With MACE-MPA-0 (machine-learned potential), we obtain for SrAuAg (space group P$\bar{6}$m2) a volume of 27.1 Å³/atom.